crystal	case	functional	mean Bader charge of the O bonded to it (before the kick) [e]
fluorinated α-Al2O3(0001), with 5.1 terminal F and 5.1 bridging F per nm²	recoil ejection of AlF2 from the surface, kick along the outward normal to the group AlF2 as a whole with ligands that it shared with its neighbours, which has 2 Al-O and 2 F-Al bonds to the surface and whose Al lies 1.61 Å below the highest atom, 1.37 nm² cell at 0 K	r2SCAN meta-GGA	-1.63
reconstructed, initially unterminated m-HfO2(001) with 2 F substituting for each O (2.8 per nm²)	recoil ejection of HfF3 from the surface, outward kick normal to the surface on all of HfF3 including shared ligands, 4 Hf-O and 3 F-Hf bonds to the surface, Hf 1.60 Å below the highest atom, A = 1.06 nm², T = 0 K	r2SCAN meta-GGA	-1.31
monolayer of MoS2, then modified (S replaced by 2 O: 11.5 per nm²)	recoil ejection of MoO4 from the surface, kick along the outward normal to the group MoO4 as a whole with ligands that it shared with its neighbours, which has 2 Mo-O and 3 O-Mo bonds to the surface and whose Mo lies 1.85 Å below the highest atom, 1.40 nm² cell at 0 K	r2SCAN meta-GGA	-0.96